DFT results

We ran r2SCAN meta-GGA on orthorhombic Sc2PtB6 [Pbam] and found that its CIELAB lightness is 72, its color coordinate a* is -2, its CIE 1976 b* coordinate is 0.00 and its C* value in CIELAB color space is 2.
We ran r2SCAN meta-GGA on D019 Co3Pt [P6_3/mmc] and found that its CIELAB lightness is 87, its color coordinate a* is -1, its CIE 1976 b* coordinate is 2 and its C* value in CIELAB color space is 2.
We ran r2SCAN meta-GGA on tetragonal CaPt3Ge [P4mm] and found that its CIELAB lightness is 82, its color coordinate a* is 2, its CIE 1976 b* coordinate is 2 and its C* value in CIELAB color space is 3.
We ran r2SCAN meta-GGA on cubic Ba2YbReO6 [Fm-3m] and found that its CIELAB lightness is 37, its color coordinate a* is -8, its CIE 1976 b* coordinate is -10 and its C* value in CIELAB color space is 13.